First-principles data

## (100) Sb1 Y2 surface [I4/mmm], film thickness 8.7 Å
HSE results
remark: doubtful: it includes the strain energy of another functional's geometry
specific surface energy: 0.94 J/m²

## (001) orthorhombic NiSe2 surface, film thickness 7.3 Å
PBEsol+DMFT results
calculated energy band gap: 0.00 eV

## (100) Ni1 Pt2 Zn1 surface [I4/mmm], film thickness 9.7 Å
DFT-LDA results
density of electronic states g(E) within roughly 0.2 eV on either side of the Fermi level: 1.010 states/eV per atom
spin polarization around the Fermi energy: -54.63 %
maximum site-projected spin moment: 0.704 μ_B

## A-site-ordered perovskite CaCu3Mn4O12
PBEsol+DMFT results
max. long-lived d moment (PM state): 2.941 μ_B
maximum instantaneous local moment of a d shell: 3.133 μ_B

## delafossite CuAlO2 [R-3m], Co_{Al} defect, 1-in-16 replacement
HSE results
calculated largest spacing between adjacent energy levels near the Fermi level: 3.026 eV
calculated E_gap (HOMO-LUMO): 3.026 eV

## Ag1 F6 Na2 Tl1 [R3], V_{Tl}× defect, supercell size: 40 atoms, reference: pure elements
DFT-LDA results
remark: doubtful: it includes the strain energy of another functional's geometry
ΔEf: 3.83 eV

## La2O3 [R-3c], (0001) surface, 7.7 Å film
HSE results
calculated energy band gap: 3.30 eV
measured: bulk La2O3 (P-3m1): band gap = 5.4 eV

## Hf1 S6 Zr2 [P-31m], ultrathin sheet, 1 ML
HSE06+D3 results
E_vac − E_VBM: 7.06 eV

## Hf3Zr3CoIn2 [P-62m]
r²SCAN results
density of electronic states g(E) within roughly 0.4 eV on either side of the Fermi level: 0.963 states/eV per atom

## Cd1 Zn26 [C2/m]
HSE results
density of electronic states g(E) within roughly 0.4 eV on either side of the Fermi level: 0.173 states/eV per atom

## LuPO4 [I41/a], (001) surface, 13.7 Å film
r²SCAN results
E_vac − E_VBM: 7.61 eV

## Co8 Rh1 S8 [I4/mmm], Fe_{Co} defect, 1-in-16 replacement
GGA-PBEsol results
density of electronic states g(E) within roughly 0.4 eV on either side of the Fermi level: 0.477 states/eV per atom